SevenNet-l3i5 (machine-learned potential) predicts that AlInGa2O6 (P-3m1) has a bulk elastic modulus of 185 GPa. r2SCAN+D3(BJ) predicts that Sb2S3 (R-3m) (-1.5% biaxial strain in the (0001) plane) (remark: doubtful: it includes the strain energy of another functional's geometry) has a strain energy of 3.441 meV/atom. MACE-MPA-0 (machine-learned potential) predicts that BiTiO3 (R-3c) (remark: without LO-TO splitting) has a highest Γ-point phonon frequency of 522 cm⁻¹. r²SCAN predicts that ε-Mn (remark: doubtful: it includes the strain energy of another functional's geometry) has a relative energy vs. the P4132 polymorph of 17.92 meV/atom. PBEsol predicts that LaB6 (Pm-3m) (on the lattice of CaB6) has a frequency of the lowest Γ-point optical mode (negative values denote imaginary frequencies) of 187.2 cm⁻¹. HSE06@PBE predicts that PbGa2O4 (Cc) has a calculated min. direct gap of 4.774 eV. WC gives a nanosheet of ordered Sn0.5Ge0.5S2 a VBM depth below vacuum of 6.9 eV. Experimentally, Ta (Im-3m) has a shear modulus of 69.2 GPa (bcc), a Young's modulus of 185.7 GPa (bcc, polycrystal, 298 K), a C11 of 267 GPa (bcc) and a C12 of 158 GPa (bcc, single crystal). PW91 predicts that bcc Ta has a density of states N(E) averaged over approximately EF ± 0.2 eV of 1.364 states/eV per atom, a mean Fermi speed of 5.888 10⁵ m/s, a polycrystalline shear modulus in the Voigt-Reuss-Hill approximation of 61.54 GPa, a VRH-averaged elastic modulus E of 167.2 GPa, a single-crystal elastic constant C11 of 265.7 GPa and a single-crystal elastic constant C12 of 162.5 GPa. GLLB-SC predicts that wurtzite AlP (on the lattice of GaP) has a me* of 0.33 m_0. r2SCAN+rVV10 predicts that GeTe (P6_3mc) has a total energy with respect to the NaCl-type structure of 170.2 meV/atom. MACE-MPA-0 (machine-learned potential) gives CdMg4S4Te (R3m) a formation energy from the elements of -1.1 eV atom⁻¹. LDA predicts that SnGeBi4S8 (C2/m) (remark: doubtful: it includes the strain energy of another functional's geometry) has a formation energy from the elements of -0.4 eV atom⁻¹. r2SCAN+D3(BJ)-ATM predicts that beta-InSe (-3% biaxial strain in the (0001) plane) has a frequency of the lowest Γ-point optical mode (negative values denote imaginary frequencies) of 15.36 cm⁻¹. PBEsol predicts that Sr2TiNbO6 (I4/m) (+3% biaxial strain in the (001) plane, other dimensions held) has a density of states N(E) averaged over approximately EF ± 0.2 eV of 0.224 states/eV per atom, a strain energy of 25.16 meV/atom and a mean in-plane stress σ∥ (positive = tensile) of 10.59 GPa. SCAN predicts that Cs3NbO8 (I-42m) (remark: doubtful: it includes the strain energy of another functional's geometry) has a formation energy from the elements of -1.6 eV atom⁻¹. rev-vdW-DF2 predicts that H2TeO4 (P2_12_12_1) (-2.25% biaxial strain in the (001) plane, other dimensions held) has a me* of 0.54 m_0.